Computed values

At the DFT-PBEsol level, La2Co2I (space group P-6m2) shows a resistivity at 300 K of 106 μΩ cm.

According to DFT-r2SCAN, HfZrInN (space group P-3m1) has a resistivity at 300 K of 30 μΩ cm.

At the DFT-PBEsol level, Nb2V2CN3 (space group Pmm2, No. 25) shows a resistivity at 300 K of 34 μΩ cm.

At the DFT-PBEsol level, the Ba-Au compound BaAu (space group R-3m, No. 166) shows a resistivity at 300 K of 35 μΩ cm.

At the DFT-r2SCAN level, the Pt-Au compound PtAu (space group P4/nmm, No. 129) shows a resistivity at 300 K of 10 μΩ cm. When Au0.5Pt0.5 (alloy) is measured, the resistivity is 43.5 μΩ cm (quenched single-phase solid solution, approximate maximum near 50% Au).

According to DFT-r2SCAN, the Ca-In compound CaIn3 (space group Pm-3m, No. 221) has a resistivity at 300 K of 12 μΩ cm.

At the DFT-r2SCAN level, VSi2 (space group Fddd) shows a resistivity at 300 K of 25 μΩ cm. In the lab, VSi2 (P6222) shows a resistivity of 66.5 μΩ cm (293 K).

According to DFT-r2SCAN, lanthanum scandium tin nitride (La2Sc2Sn2N) (space group I4/mmm, No. 139) (same cell size and shape as La2Sc2Ge2N) has a resistivity at 300 K of 102 μΩ cm.

According to DFT-PBEsol, VTiGe2Si2 (space group F222, No. 22) has a resistivity at 300 K of 16 μΩ cm.

According to DFT-PBEsol, L12 TiIr3 (space group Pm-3m) has a resistivity at 300 K of 12 μΩ cm.

According to DFT-PBEsol, strontium palladium telluride (SrPdTe) (space group P-6m2, No. 187) (remark: doubtful) has a resistivity at 300 K of 71 μΩ cm.

At the DFT-r2SCAN level, copper gallium germanide (CuGaGe) (space group F-43m, No. 216) shows a resistivity at 300 K of 10 μΩ cm.

At the DFT-PBEsol level, the Ag-Ni-In compound Ag2Ni3In (space group R-3m, No. 166) (same cell size and shape as Mg2Ni3In) shows a resistivity at 300 K of 24 μΩ cm.

According to DFT-PBEsol, niobium nickel arsenide (NbNiAs) (space group P-62m, No. 189) (same cell size and shape as MoNiAs) has a resistivity at 300 K of 47 μΩ cm.

At the DFT-PBEsol level, the Sc-Ir-Cu compound ScIrCu6 (space group Fm-3m, No. 225) shows a resistivity at 300 K of 48 μΩ cm.

According to DFT-PBEsol, the La-Cu compound LaCu5 (space group F-43m, No. 216) has a resistivity at 300 K of 25 μΩ cm.